V_Si near the SiO2/4H-SiC(11-20) interface, 4H-SiC, 0.7 Å in from interface 1, bonding 3 C + 1 O | HSE06 (remark: one site in one model; one charge is only metastable; not converged with the cell's size; this method missed its lab check; includes rebonding) | vertical level above valence band of 4H-SiC (charge -4 to -3) 3.53 eV | relaxation energy after the vertical transition (charge -4 to -3) 0.71 eV | mass-weighted displacement ΔQ between the charge states (-3/-4) 4.1 amu^½ Å
vacancy-compensated Tb-doped Pca2₁ HfO2, Tb on 12.5% of cation sites and vacancies on 3.12% of O sites, zero external stress, single Hf28Tb4O62 SQS cell, lowest-lying free (unconstrained) switching path found, 32-f.u. cell | r²SCAN (remark: not checked against measurements; its saddle is one of uniform reversal) | switching barrier 39.0 meV per formula unit
amorphous In-Zn-O with In:Zn = 1:1, In atom (bonded to 5 O; 3.39 Å from the defect) at an O vacancy with one H 3.6 Å away (charge -1; as H on metal; the missing O was bonded to 1 In and 3 Zn; the metals nearest to the vacant site are In at 2.0 Å, Zn at 2.1 Å, In at 2.4 Å, In at 2.6 Å and Zn at 3.1 Å) | LAK on r²SCAN geometries (remark: such values missed their lab check, which had only other elements; a learned potential made the glass; it may ionize in a larger cell; metals trap two of the electrons, and in HSE06 such forms are almost never as stable as charge +1) | quadrupole coupling C_Q of ¹¹⁵In 242 MHz
SiH2I* → SiHI* + H* on the Sc/Si-terminated ScSi(010) surface (lattice constants c < a < b) | r²SCAN+rVV10//rev-vdW-DF2 (remark: the same calculation in rev-vdW-DF2 missed its lab check; a bond is so stretched that an adsorbate may be little more than its pieces; the barrier may be far too high, as the path may not begin at the reactant's lowest pose; only an estimate, as no saddle converged; a reactant or product has no intact minimum) | activation barrier from the adsorbed reactant 0.33 eV